First-principles data

PBEsol predicts that V₅CN₄ [R3̄m, No. 166] (biaxial ε_∥ = -2%, (112̄0) plane) has an average DOS within approximately ±0.2 eV of the Fermi level of 0.692 states/eV per atom, an energy relative to the unstrained structure of 14.04 meV atom⁻¹ and a mean biaxial stress (tension positive) of -13.17 GPa.
revPBE predicts that FeNiB₂ [Imma, No. 74] has an average DOS within approximately ±0.2 eV of the Fermi level of 0.416 states/eV per atom, a near-E_F spin polarization of -41.43 % and a highest spin moment of any atom of 0.824 μB.
PBEsol predicts that γ′-TiCo₃ (biaxial ε_∥ = -1%, (110) plane) has an average DOS within approximately ±0.2 eV of the Fermi level of 1.305 states/eV per atom, an avg. Fermi velocity v_F of 2.432 10⁵ m/s, a highest spin moment of any atom of 0.143 μB and a mean biaxial stress (tension positive) of -2.079 GPa.
r2SCAN predicts that AgAl3 [C2/m] (started as P-1) has an average DOS within approximately ±0.2 eV of the Fermi level of 0.340 states/eV per atom.
PBE predicts that TaWTe₄ [P6̄m2, No. 187] has an average DOS within approximately ±0.2 eV of the Fermi level of 0.529 states/eV per atom.
As measured, NdTe (Fm-3m) has an ordered moment of 1.1 μB (cubic, for Nd, 4.2 K). PBE predicts that rock-salt neodymium monotelluride has an average DOS within approximately ±0.2 eV of the Fermi level of 2.497 states/eV per atom, an avg. Fermi velocity v_F of 0.980 10⁵ m/s, a near-E_F spin polarization of 88.93 % and a highest spin moment of any atom of 3.300 μB.
r2SCAN gives Ag₆AlBi [Pmm2, No. 25] (ε_[010] = +0.75%, uniaxial) an average DOS within approximately ±0.2 eV of the Fermi level of 0.272 states/eV per atom.
PBEsol predicts that VO2 [Fm-3m] has an average DOS within approximately ±0.2 eV of the Fermi level of 0.704 states/eV per atom, an avg. Fermi velocity v_F of 1.398 10⁵ m/s, a near-E_F spin polarization of 100 % and a highest spin moment of any atom of 1.044 μB.
WC predicts that MgZnGeSb₂ [P6̄m2, No. 187] (at 1 GPa) has an average DOS within approximately ±0.2 eV of the Fermi level of 0.358 states/eV per atom.
PBEsol+U predicts that SrLaFe₂O₆ [R32, No. 155] has an average DOS within approximately ±0.2 eV of the Fermi level of 0.103 states/eV per atom, a near-E_F spin polarization of 94.28 % and a highest spin moment of any atom of 3.628 μB.
MS2 predicts that NiSi₂ (nickel disilicide) [Fm3̄m, No. 225] has an average DOS within approximately ±0.2 eV of the Fermi level of 0.296 states/eV per atom and an avg. Fermi velocity v_F of 6.305 10⁵ m/s.
PBEsol predicts that WNbCN [Pm, No. 6] has an average DOS within approximately ±0.2 eV of the Fermi level of 0.511 states/eV per atom.
r2SCAN predicts that CdSnN₂ (cadmium tin nitride) [R3m, No. 160] (at 3 GPa) has an average DOS within approximately ±0.2 eV of the Fermi level of 0.123 states/eV per atom.
RPBE gives TiWSi [P6̄2m, No. 189] an average DOS within approximately ±0.2 eV of the Fermi level of 0.918 states/eV per atom.
revTPSS gives Ru₂NiCu [R3̄m, No. 166] an average DOS within approximately ±0.2 eV of the Fermi level of 1.256 states/eV per atom and an avg. Fermi velocity v_F of 3.189 10⁵ m/s.
PBEsol gives LiNbSO [Pmm2, No. 25] (ε_[100] = -1.6%, uniaxial) an average DOS within approximately ±0.2 eV of the Fermi level of 0.302 states/eV per atom and an avg. Fermi velocity v_F of 2.832 10⁵ m/s.
r2SCAN predicts that Ta₅WN₃ [Cm, No. 8] (under biaxial strain of -3% in the (100) plane, other dimensions fixed) has an average DOS within approximately ±0.2 eV of the Fermi level of 0.382 states/eV per atom, an energy relative to the unstrained structure of 58.59 meV atom⁻¹ and a mean biaxial stress (tension positive) of -25.48 GPa.
PBEsol+D3(BJ) gives MgCu2-type SrAl₂ an average DOS within approximately ±0.2 eV of the Fermi level of 0.490 states/eV per atom, a polycrystalline shear modulus in the Voigt-Reuss-Hill approximation of 43.91 GPa, an E_Hill of 104.7 GPa, a c11 of 111.8 GPa, a c12 of 29.16 GPa and a c44 of 45.72 GPa.
LDA gives WMo [Cmme, No. 67] (biaxial ε_∥ = -2%, (010) plane) an average DOS within approximately ±0.2 eV of the Fermi level of 0.539 states/eV per atom and an avg. Fermi velocity v_F of 7.288 10⁵ m/s.
PBE predicts that B1 silver(I) fluoride (remark: doubtful) has an average DOS within approximately ±0.2 eV of the Fermi level of 0.180 states/eV per atom.
r2SCAN predicts that an isolated sheet of SnMoSe₄ (+2.4% in-plane uniaxial strain perpendicular to the shortest lattice vector) has an average DOS within approximately ±0.2 eV of the Fermi level of 0.306 states/eV per atom and a 2D uniaxial stress σ (positive in tension) of 1.465 N/m.
RPBE predicts that IrCu6Al [R-3m] (-3% biaxial strain in the (0001) plane) has an average DOS within approximately ±0.2 eV of the Fermi level of 0.494 states/eV per atom.
RPBE gives TaSiC₂ [P3m1, No. 156] an average DOS within approximately ±0.2 eV of the Fermi level of 0.283 states/eV per atom.
PBEsol+D3(BJ) predicts that In2CTe [R3m] (-2% biaxial strain in the (0001) plane) has an average DOS within approximately ±0.2 eV of the Fermi level of 0.038 states/eV per atom.